First-principles data

* tetragonal K2TeI4 (space group I4/mmm): PBEsol elastic constant C13 2.88 GPa, elastic constant C33 14.64 GPa, elastic constant C44 3.12 GPa, Poisson's ratio (Hill average) 0.282, longitudinal speed of sound in a polycrystal 2.018 km/s, transverse speed of sound in a polycrystal 1.112 km/s